Simulation summary

compound	symmetry	case	method	remark	result
gas-phase reaction CH3C(CH3)NH → CH3C(CH3)N + H	-	-	a collision-limit estimate on ωB97M-V//PBE0-D3(BJ) with Lindemann falloff	not checked against measurements	log10 of an upper bound on the rate constant in s⁻¹ (300 °C, in 100 Pa of N2) -17.7
Ru₂Si	Pnma, No. 62	ruthenium-on-silicon-site plus silicon monovacancy pair	DFT-r2SCAN	not checked against measurements; its lowest form is Ru vacancy plus 2 × Ru on Si's site	binding energy (positive if they attract) (Ru vacancy and 2 × Ru on Si's site) 0.47 eV